{"formula": "α-cristobalite SiO2(101) with 4.9 single silanols per nm²", "case": "band of the antisymmetric Hf-Cl stretch of Cl bonded to Hf (one mode per cell) at the reacting site before the step O-HfCl3* + H2Se → O-HfCl2(SeH)* + HCl (earlier: HfCl4 binds at O-H and loses Cl as HCl), 1.6 nm² cell", "xc": "rev-vdW-DF2", "mean length of the stretching bonds [Å]": 2.373}